DFT results

| Crystal | Case | Theory | Remark | Result |
|---|---|---|---|---|
| vacant Si site near the interface between a pseudomorphic Si₀.₇₅Ge₀.₂₅ layer and its Si(001) substrate | 0.7 Å into the Si0.75Ge0.25 from interface 1, at a site bonded to 1 Ge + 3 Si | r²SCAN | one site in one model; one charge is only metastable; the same calculation in HSE06 missed its lab check | transition level above valence band of Si0.75Ge0.25 (+2/+1) -0.26 eV; transition level above valence band of Si0.75Ge0.25 (+1/0) -0.21 eV |
| a Ge vacancy near the interface of SiO2 on Si0.75Ge0.25(001) strained to Si | 7.7 Å into the Si0.75Ge0.25 from interface 1, at a site bonded to 1 Ge + 3 Si | TASK | one site in one model; not converged with the cell's size; the same calculation in HSE06 missed its lab check | transition level above valence band of Si0.75Ge0.25 (0/-1) 0.19 eV; transition level above valence band of Si0.75Ge0.25 (-1/-2) 0.49 eV |
| a Si dangling bond (backed by two Ge and one O) near the interface of HfO2/SiO2 on Si0.75Ge0.25(001) strained to Si | 0.4 Å into the Si0.75Ge0.25 from interface 4, the lower (001) face of Si0.75Ge0.25 against SiO2 | HISS | one site in one model; the same calculation in HSE06 failed its lab check on Si and SiC | transition level above valence band of Si0.75Ge0.25 (+1/0) 0.07 eV; transition level above valence band of Si0.75Ge0.25 (0/-1) 1.04 eV |